Computed values

[DFT (PBE)] Hf3Zr3Al2N2 (hafnium zirconium aluminum nitride) in Amm2, #38: density of states within about 0.2 eV of the Fermi level = 0.517 states/eV per atom
[HSE06@PBE] W2Se3S in Cm, #8, +1.6% (001) biaxial strain: calculated smallest direct gap = 1.861 eV
[DFT (PBE)] Co2Cu2InAl intermetallic in P-6m2, #187: density of states at the Fermi level = 0.525 states/eV per atom, spin polarisation near the Fermi level = -18.37 %, largest spin moment on one atom = 1.061 μB
[DFT (PBEsol)] tetragonal ZrO2, -2.25% axial strain along [110] at fixed cross-section: static dielectric constant = 38.7; vs experimental value: unstrained ZrO2 (tetragonal, P42/nmc): static permittivity 26 (ceramic, 298 K, at 100 kHz)
[DFT (PBE)] Sc2AlP3 (scandium aluminum phosphide) in Immm, #71: density = 3.211 g/cm³, mean distance to the nearest neighbour = 2.577 Å, lattice constant a = 3.695 Å, lattice constant b = 5.309 Å, lattice constant c = 11.06 Å, mean distance from the P site to its 6 nearest neighbours = 2.626 Å
[optB88-vdW] SnGeSe2 in Cmc21: volume = 27.3 Å³/atom
[DFT (r2SCAN)] CoAl2O4 in Fd-3m, +3.6% biaxial strain in the (001) plane: lowest optical phonon at the zone centre (negative if imaginary) = 182.9 cm⁻¹
[r²SCAN+rVV10] Bi2Sb2Se3STe2 in Cm, #8: mean electron effective mass = 0.15 m_e
[DFT (PBE)] BaSrZrTiO6 in Pmm2, #25, uniaxially strained by -1.5% along [001]: volume = 13.8 Å³/atom
[DFT (r2SCAN)] LaTiNO2 in I212121 (remark: doubtful: it includes the strain energy of another functional's geometry): energy relative to the Imma structure = -51.33 meV/atom
[PBE+D3(BJ)] Au4InSn intermetallic in R3, #146: density of states within about 0.2 eV of the Fermi level = 0.291 states/eV per atom
[SevenNet-0 (machine-learned potential)] Ni5Au3 intermetallic in I4/mmm, #139: bulk modulus = 188 GPa